{"compound": "substrate-free TiO2 film (tetragonal rutile, P42/mnm) with (110) orientation and 6 layers of cations", "system": "2×1, no adsorbates, 2 Al_Ti + 1 V_O / 38 Å², dopants in the outermost cation layer", "method": "LDA on r2SCAN+rVV10 geometries", "remark": "the same calculation in r2SCAN+rVV10 missed its lab check", "segregation energy relative to the film center (negative = favorable) [eV per Al]": -0.003}
{"compound": "a free-standing (100) film of 6 cation layers cut from polar orthorhombic (Pca21) HfO2", "system": "polar axis c, 1×2 cell, bare, doped with 1 Al for Hf and 1 F for O per 51 Å² cell, dopants in the second cation layer", "method": "r2SCAN+rVV10", "remark": "this method missed its lab check; includes a lasting rearrangement of the host; the doped film is only metastable with the dopants in the middle; includes a rearrangement of a face with the dopants in the middle", "segregation energy relative to the film center (negative = favorable) [eV per Al]": -0.523}